First-principles data

With r2SCAN, we obtain for γ′-V2O5 [Pnma] an elastic constant (C44) of 21.8 GPa, an elastic constant (C55) of 25.7 GPa and an elastic constant (C66) of 20.5 GPa.

With r2SCAN, we obtain for orthorhombic Sc2Ni3Si5 [Ibam] an interband ε2 (3 eV) of 17 and an interband ε2 (5 eV) of 10.

With r²SCAN+rVV10, we obtain for monoclinic LiPaCl6 [C2/m] a bulk modulus of 16 GPa.

With r2SCAN, we obtain for GeV4Se4S4 [F-43m] a distance to the next valence band of its spin of 0.00 eV.

Calculations on monoclinic K2U2ZrS6 [C2/m] with r²SCAN+rVV10 yield a magnetisation of 0.23 T and a spin polarisation at Fermi level of 100 %.

Calculations on monoclinic AgBi3Se5 [C2/m] with r²SCAN+rVV10 yield a shear modulus of 18.2 GPa, a Young's modulus of 48.1 GPa, a Poisson ratio of 0.32, a density of 7.61 g/cm³, a hydrostatic bulk modulus of 44.3 GPa and a universal anisotropy index of 0.98.

Calculations on rhombohedral TiNb3Fe8 [R3m] with r2SCAN yield a states at the Fermi level per eV per atom of its element (Ti 3d) of 0.85, a states at the Fermi level per eV per atom of its element (Nb 4d) of 1.33 and a states at the Fermi level per eV per atom of its element (Fe 3d) of 0.57.

Calculations on rhombohedral PbSn2As2 [R-3m] with r²SCAN+rVV10 yield a reflectance (450 nm) of 75 %, a reflectance (550 nm) of 75 %, a reflectance (633 nm) of 73 % and a reflectance (650 nm) of 72 %.

Calculations on rhombohedral Cs3La3US8 [R-3m] with r²SCAN+rVV10 shifted to the HSE06 gap yield a refractive index at 589 nm (across c) of 2.14 and a refractive index at 589 nm (along c) of 1.98.

Calculations on rhombohedral PbNp(PO4)2 [R-3] with r²SCAN+U yield a magnetisation of 0.22 T.

With HSE06, we obtain for PrP3O9 [C2221] (remark: 4f levels left out) a computed band gap of 7.47 eV.

Calculations on cubic MgTiNiRh [F-43m] with r2SCAN yield a plasma frequency of 4.48 eV, a rms Fermi velocity of 3.86 ×10⁵ m/s, a resistivity times mean free path of 10.1 ×10⁻¹⁶ Ω m² and a spin polarisation of current of 7 %.

With r²SCAN+rVV10 shifted to the HSE06 gap, we obtain for orthorhombic Fr2TiS3 [Cmcm] a refractive index at long wavelengths of 2.24, an electronic permittivity of 5.04, a refractive index at 589 nm of 2.53, a birefringence at long wavelengths of 0.228, a birefringence at 589 nm of 0.649 and an onset of direct absorption at 1 per μm of 2.28 eV.

With r2SCAN, we obtain for monoclinic Hf8MnCo2 [C2/m] an electrons per atom (filled shells, Hf 5d) of 3.1, a band centre from the Fermi level (filled shells, Hf 5d) of -1.96 eV, an electrons per atom (filled shells, Mn 3d) of 6.0, a band centre from the Fermi level (filled shells, Mn 3d) of -1.29 eV, an electrons per atom (filled shells, Co 3d) of 7.9 and a band centre from the Fermi level (filled shells, Co 3d) of -1.89 eV.

Calculations on rhombohedral Pu3PN3 [R-3] with r2SCAN yield a volume of 18.3 Å³ per atom.

With r2SCAN, we obtain for monoclinic Sr(OH)Br [C2/m] a mean Bader charge (Sr) of 1.63 e, a mean Bader charge (O) of -1.36 e, a mean Bader charge (H) of 0.55 e and a mean Bader charge (Br) of -0.82 e.

Calculations on trigonal TlMgSbCl6 [P312] with r²SCAN+rVV10 yield an energy above hull of 50 meV/atom, a cohesive energy of 3.11 eV/atom, a density of 3.53 g/cm³ and a formation energy with spin-orbit coupling of -1.440 eV/atom.

Calculations on Mg2HfIr3 [Cmmm] with r2SCAN yield a bulk modulus of 181 GPa.

Calculations on C11H14BrNO3S [P-1] with r²SCAN+rVV10 yield an electron mass (at 28° from [110]) of 4.3 m_e, an electron mass (at 8° from [1−10]) of 7.0 m_e and an electron mass (at 8° from the normal to the ab plane) of 21 m_e.

Calculations on CoO2 [C2/m] with r²SCAN+U+rVV10 yield an energy of formation of -0.81 eV per atom.

With r²SCAN+U, we obtain for quadruple perovskite CeCu3Mn4O12 a plasma frequency of 2.43 eV, a rms Fermi velocity of 3.18 ×10⁵ m/s, a resistivity times mean free path of 28.2 ×10⁻¹⁶ Ω m² and a spin polarisation of current of 100 %.

Calculations on Mg2AlGe [P21/m] with r2SCAN yield a unscreened plasma energy of free electrons of 4.69 eV, a least unscreened plasma energy over polarisations of 3.49 eV, a lowest plasmon of 14.26 eV, a sunlight absorbed by an opaque piece of 36 %, a daylight through a 10 nm film of 9 % and a width of hyperbolic range of 0.00 eV.

With r²SCAN+U+rVV10, we obtain for monoclinic Pb2NiCl6 [P2_1/c] a volume of 24.1 Å³ per atom.

Calculations on tetragonal Hf2RhCu3 [P4mm] with r2SCAN yield a wavelength (dip in reflectance) of 720 nm and a reflectance (dip in reflectance) of 42 %.

Calculations on rhombohedral DyCu3S3 [R-3] with r2SCAN yield a mean Bader charge (Dy) of 1.86 e, a mean Bader charge (Cu) of 0.48 e and a mean Bader charge (S) of -1.10 e.

With r²SCAN+rVV10, we obtain for monoclinic PrSmBr5 [P2_1/m] a nearest neighbours (Sm–Br) of 2.92 Å and a nearest neighbours (Pr–Br) of 3.01 Å.

Calculations on monoclinic Ru2Rh [C2/m] with r2SCAN yield an interband ε2 (0.5 eV) of 122, an interband ε2 (0.75 eV) of 91, an interband ε2 (1 eV) of 67, an interband ε2 (1.25 eV) of 55, an interband ε2 (1.5 eV) of 53 and an interband ε2 (2 eV) of 52.

Calculations on monoclinic NaTlCrO4 [P2_1/m] with r2SCAN yield a field gradient Vzz (Cr) of 0.60 ×10²¹ V/m², a field gradient's asymmetry (Cr) of 0.28, a quadrupole coupling size (Cr) of 2.19 MHz and a highest NQR line (Cr) of 1.11 MHz.

Calculations on tetragonal YRuIrSi2 [I-4m2] with r2SCAN yield an energy of formation of -1.11 eV per atom.

Calculations on Fe3O2F4 [Cmmm] with r²SCAN+U yield an energy above hull of 58 meV/atom and a density of 4.52 g/cm³.

Calculations on orthorhombic CeCd3As3 [Cmcm] with r²SCAN+rVV10 yield a nearest neighbours (Cd–As) of 2.54 Å and a nearest neighbours (Ce–As) of 3.04 Å.

Calculations on monoclinic ThTe3 [P2_1/m] with r²SCAN+rVV10 yield an energy of formation of -1.14 eV per atom.